When Ge, doped with 10^19.75 cm⁻³ Al, grown at 900 °C with 10^−1.5 bar of hydrogen, annealed at 725 °C is calculated with our DFT code (r2SCAN) (remark: in holes, at the solubility limit), the log₁₀ of the upper limit on doping in cm⁻³ is 20.84.
When beryllium-doped GaP with a dopant concentration of 10^17 cm⁻³, grown at 900 °C with anion share 0 and a hydrogen partial pressure of 10^0 bar is calculated with VASP (PBEsol with hybrid band edges) (remark: in holes, at the solubility limit), the log₁₀ of the upper limit on doping in cm⁻³ is 18.79.
When diamond (C) synthesized at 1700 °C with boron doping at a level of 10^20 cm⁻³ is calculated with VASP (PBEsol with hybrid band edges) (remark: in holes, at the solubility limit), the log₁₀ of the upper limit on doping in cm⁻³ is 17.76.
When ZnTe, doped with 10^19.9 cm⁻³ As, grown at 1000 °C with anion share 0.2 is calculated with our DFT code (r2SCAN) (remark: in holes, at the solubility limit), the log₁₀ of the upper limit on doping in cm⁻³ is 20.50.